DFT results

We ran r²SCAN+rVV10//rev-vdW-DF2 on an adsorbed layer of ethylbenzene (PhEt) molecules on the (10-15) face of Ru (1.69 nm² cell, PhEt: ethylbenzene) (remark: not checked against measurements; at best metastable in rev-vdW-DF2; a forced packing, past saturation) and found that its mean adsorption energy per adsorbate (negative if bound) (3.0 per nm²) is -1.80 eV.